Computed values

With r2SCAN+rVV10, we obtain for the ligand transfer O* + PCl3 → O-PCl2* + Cl*, which hands Cl to a top Ti atom (originally bonded to 5 O) on adsorbate-free rutile-type TiO2(110) (cell area 1.15 nm²) (remark: its electronic state is in doubt; other bonds change too; sensitive to the slab's thickness; the saddle covers only a later part of the step; the surface has already gained unpaired spins) a ZPE correction to the activation energy from the adsorbed state of 0.00 eV.
Calculations on O_i close to the Ge(001)–GeO2 boundary (interface 1, 1.2 Å deep in Ge, 2 bonded Ge neighbours when charged 0, 2 when charged -2) with HSE06 (remark: one site in one model; a metastable level; its rebonding leaves an atom further out short of a bond; not converged with the cell's size; its depth differs with its charge; this method missed its lab check) yield a trap energy E_T − E_V for the -1/-2 transition, referenced to the Ge valence band of 0.50 eV, a distance of the (-1/-2) trap level below E_C of Ge of 0.17 eV, a trap energy E_T − E_V for the -1/-2 transition, with respect to the a-GeO2 valence band of 4.04 eV and a trap level (-1/-2) below E_C of a-GeO2 of 1.14 eV.
Calculations on In2O3 (Ia-3) with Te on 3.12% of the In sites (9.5×10²⁰ cm⁻³) (periodic array of neutral dopants, site beside 6 O, at the undoped r2SCAN lattice, site symmetry 3, no spin-orbit coupling) with r2SCAN (remark: not checked against measurements; another form is close in energy, and other methods may prefer it) yield an E(lowest split CBM level, doped) − E_CBM(undoped) of -0.965 eV, an unfolded spectral weight of the lowest component of the split conduction band minimum of 37 %, a change in energy on doping of the second-lowest level arising from the conduction band edge splitting of 0.417 eV and an unfolding weight of the second CBM sublevel in order of increasing energy of 61 %.
Calculations on Sn-site Tc (TcSn) in rutile tin dioxide (P4_2/mnm, #136) (charge +1, spin 1, about C2h symmetry, nucleus: Sn with 6 O at 2.05 to 2.13 Å, 3.2 Å from the atom with the most spin, mean of 2 alike) with PBEsol on HSE06 geometries yield a local spin population from Voronoi analysis of 0.021 electrons.
With PBEsol on rescaled r2SCAN geometries, we obtain for a free-standing 1.11 nm thick (001) film of Al3Hf (I4/mmm) (D022 structure, 5 atomic layers, both faces Al-terminated) (remark: this method missed its lab check on elements' work functions) a Φ of 4.31 eV.
With PBEsol ΔSCF on r2SCAN+rVV10 geometries, we obtain for an O atom (bonded to 2 H, and to Zr of the surface; donating an H bond to O) of intact adsorbed H2O on hydroxylated monoclinic ZrO2(-111), with 4.5 bridging OH per nm² (coverage 0.75 per nm²) (remark: not checked against measurements; a bond of the surface opens) a ΔE_B(O 1s) relative to O bound to 2 H in H2O(g) of -2.36 eV.
Calculations on an In atom (neighbours O at 2.08, 2.12, 2.15 and 2.30 Å; H at 1.82 Å; nearest metal Ga at 3.18 Å; 1.82 Å from the defect) at an O vacancy holding two H (charge 0; as two H on metals; the missing O was bonded to 2 In and 2 Ga; nearest metals Ga at 2.2 Å, In at 2.3 Å, In at 2.4 Å, Ga at 2.5 Å and In at 3.4 Å) in amorphous In-Ga-Zn oxide (In:Ga:Zn = 2:3:1) with LAK ΔSCF on r2SCAN geometries (remark: not checked against measurements; a learned potential made the glass) yield an In 3d core-level binding energy shift relative to the In average in the defect-free film of -0.12 eV.
With PBEsol, we obtain for the band of the bend of OH bonded to Si (mixed with the Si-O stretch of O bonded to Hf and Si; one mode per cell) at the reacting site after the step O-Hf(OMe)3* → O-HfH(OMe)2* + H2C=O (earlier: Hf(OMe)4 monomer binds at O-H and loses OMe as MeOH) on α-cristobalite SiO2(101) with 4.9 single silanols per nm² (1.6 nm² cell) (remark: not checked against measurements; another conformer than in r2SCAN+rVV10; the product may have lower forms) an out-of-plane IR intensity per cell of 120 km/mol.
With rev-vdW-DF2, we obtain for SiH2I2 on the Co/Si-terminated (100) surface of CoSi at an initial Cl coverage of 8.5 atoms nm⁻² (A = 1.17 nm²) (remark: the surface itself rearranges; it may split as it lands) a length of the I–Si bond in the adsorbed state of 2.46 Å and a length of the Si–H bond in the adsorbed state of 1.49 Å.
Calculations on an ordered monolayer of the alkyne C12H5F17 (R-C≡CH → RCC* + ½ H2, R = 1H,1H,2H,2H-perfluorodecyl) on clean Co(0001) (3.17 molecules/nm², 1 per cell) with rev-vdW-DF2 (remark: this kind of calculation missed its lab check; such changes were mostly too negative) yield a WF shift vs. uncoated substrate of 0.10 eV.
Calculations on CH3CH2I* → CH3CHI* + H* on Ru(0001) at a precoverage of 1.3 COD per nm² (1.59 nm² cell, cod: 1,5-cyclooctadiene) with RPBE//rev-vdW-DF2 (remark: a lower path, on which other bonds change too, may exist; a reactant or product has no intact minimum; further bonds break past the saddle) yield an E_a from the adsorbed reactant of 0.99 eV.
Calculations on an O atom (bonded to 1 O at 1.44 Å and 2 Hf at 2.23 to 2.25 Å; 2.8 Å from the defect's centre; 1.2 Å into the amorphous HfO2 from the interface) at In on Hf's site (charge +1; 0.6 Å into the amorphous HfO2 from the interface) in a stack of bilayer of a-HfO2 on top of a-InGaZn4O7 with r2SCAN ΔSCF on HSE06 geometries (remark: atoms' shifts narrowly missed their lab check; one small model of the interface; includes a wider rearrangement of the stack) yield an O 1s core-level shift with respect to the mean binding energy in the interior of a-HfO2 without the defect of 2.17 eV.
Calculations on EtSH adsorbed on bare rutile GeO2(110) (coverage 0.93 × 10¹⁴ cm⁻², molecular state) with HSE06-D3//r2SCAN+rVV10 (remark: not checked against measurements; depends on the slab's thickness) yield an adsorption energy (negative if bound) of -1.63 eV.
With r2SCAN on HSE06 geometries, we obtain for interstitial Ir (Ir_i) in beta-silicon nitride (q = 0, S = 1/2, approximately C1 symmetry) a N↑ − N↓ summed over all Ir atoms of 0.78 electrons, a N↑ − N↓ summed over all N atoms of 0.22 electrons and a N↑ − N↓ summed over all Si atoms of 0.00 electrons.
With transition-state theory on r2SCAN+rVV10, we obtain for a single Hf atom adsorbed at the B step edge (triangular microfacet) of Ir(111) (remark: this method missed its lab check on barriers; the program warned about an electronic state) a Γ_edge per path for hops along the step foot at 25 °C of 4.5 s⁻¹, a Γ_edge per path for hops along the step foot at 100 °C of 930 s⁻¹, a Γ_edge per path for hops along the step foot at 250 °C of 400000 s⁻¹ and a Γ_edge per path for hops along the step foot at 400 °C of 1.2e+07 s⁻¹.
With r2SCAN with HSE06 band edges, we obtain for As-site O (OAs) in luzonite Ga3AlAs4 (ordered alloy, at the chemical-potential limit that minimizes the defect formation energy, μ_O = -5.28 eV and μ_As = -0.9 eV referenced to the elements) (remark: the defect may not keep this charge in a larger cell; not checked against measurements) a defect formation energy at the valence band maximum (q = -2) of 6.86 eV.
With binary-encounter-Bethe (BEB) theory on Hartree-Fock orbitals with an ωB97M-V threshold, we obtain for gaseous PH(NEtMe)2 (name: bis(ethylmethylamino)phosphine) (remark: not checked against measurements) a total electron-impact ionization cross section Q_ion(50 eV) of 22.6 Å², a total electron-impact ionization cross section Q_ion(70 eV) of 24.1 Å², a total electron-impact ionization cross section Q_ion(100 eV) of 23.5 Å², a total electron-impact ionization cross section Q_ion(200 eV) of 18.6 Å², a total electron-impact ionization cross section Q_ion(500 eV) of 10.9 Å² and a total electron-impact ionization cross section Q_ion(1000 eV) of 6.57 Å².
Calculations on an M-phase (P21/c) HfO2 (100) film with 6 layers of metal ions and vacuum on both sides (1 × (2 N replacing 3 O) per surface in a 27 Å² cell) with r2SCAN+rVV10 (remark: not checked against measurements) yield an average Bader charge per cation in cation layer 1 from each surface, both sides averaged of 2.37 e, an average Bader charge per cation in cation layer 2 from each surface, both sides averaged of 2.57 e and an average Bader charge per cation in cation layer 3 from each surface, both sides averaged of 2.65 e.
With r2SCAN ΔSCF on r2SCAN+rVV10 geometries, we obtain for a C atom (in C2H5Zn; bonded to 3 H and C) of the adsorbed product of the step ZnEt2 → ZnEt* + Et* on bare TiN(100) surface (θ = 0.86 nm⁻²) (remark: its lab check passed, but had no case like this; the product may have lower forms) a C 1s BE (vs. E_F, one-point calibration to experiment) of 285.44 eV.
Calculations on atomic fluorine adsorbed on the (110) surface of tungsten (Im-3m, #229) ((5 4 -1) vicinal without reconstruction, 11.6 Å wide terraces separated by steps running along [1-11], F–F spacing 8.2 Å parallel to the steps) with RPBE on rescaled PBEsol geometries (remark: the same calculation in r2SCAN+rVV10 missed its lab check) yield an E_terrace − E_step (total energies at the most stable site of each kind, positive if the step is preferred) of 0.78 eV, a change in step energy per unit length on moving F from the terrace to the step of -94 meV/Å, a log₁₀ of the step/terrace Boltzmann population ratio per site at 25 °C (lowest-energy site of each, dilute limit) of 13.2, a log₁₀ of the step/terrace Boltzmann population ratio per site at 200 °C (lowest-energy site of each, dilute limit) of 8.3 and a log₁₀ of the step/terrace Boltzmann population ratio per site at 400 °C (lowest-energy site of each, dilute limit) of 5.9.
With r2SCAN, we obtain for cleavage on the (100) plane of TaP (I41md) (NbAs-type structure, a cut that shares one atomic plane's atoms between the two sides, with P outermost on one side and Ta and P on the other) (remark: r2SCAN probably overstates the clean faces' magnetism) a traction at a rigid opening displacement of 1.4 Å of 25.2 GPa, a traction at a rigid opening displacement of 1.9 Å of 12.2 GPa, a traction at a rigid opening displacement of 2.6 Å of 3.71 GPa and a traction at a rigid opening displacement of 3.6 Å of 0.90 GPa.
With LAK on r2SCAN geometries, we obtain for an O atom (bonded to 4 Ga; 2.34 Å from the defect) at an O vacancy (charge 0; the missing O was bonded to 3 Ga; nearest metals Ga at 1.4 Å, Ga at 1.7 Å, Ga at 2.5 Å, Ga at 3.3 Å and Ga at 3.4 Å) in amorphous Ga2O3 (a-Ga2O3) (remark: such values missed their lab check; a learned potential made the glass) a C_Q (e²qQ/h) of ¹⁷O of 2.47 MHz.
Calculations on an ordered monolayer of the phosphonic acid C12H27O3P (R-PO(OH)2 → RPO3H* + ½ H2, R = dodecyl) on bare β-Mo2N(001) (3.69 molecules per nm², 2 per cell) with r2SCAN+rVV10 on rev-vdW-DF2 geometries (remark: not checked against measurements; r2SCAN+rVV10's magnetism here may be an artefact) yield a φ (uncoated substrate) of 3.80 eV.
With optB88-vdW//rev-vdW-DF2, we obtain for the reaction Rh(MeCp)* + O* → Rh* + cyclo[C(CH3)(O)CHCHCHCH]* on Rh(100) (remark: the same calculation in rev-vdW-DF2 missed its lab check; a ligand is bound by another atom than usual; an adsorbate's ring lies on the surface, and has nearly left its metal; the saddle is only one stage's, and another may be higher; DFT didn't follow the whole path) a ΔE‡ from the separately adsorbed reactants of 1.71 eV.